InGaZnO₄ in the amorphous phase, O atom (bonded to 1 In, 1 Ga and 1 Zn; 3.66 Å from the defect) at interstitial H (charge +1; as a hydroxyl; nearest metals Zn at 2.5 Å, In at 2.6 Å, Ga at 3.0 Å, In at 3.0 Å and In at 3.2 Å) by HSE06 on r2SCAN geometries (remark: such values missed their lab check; a learned potential made the glass; includes a lasting rearrangement of the glass) → ¹⁷O C_Q 3.91 MHz